First-principles data

K₂FeRuO₆ [R3m] by r²SCAN → net spin moment 0.2 Bohr magnetons per atom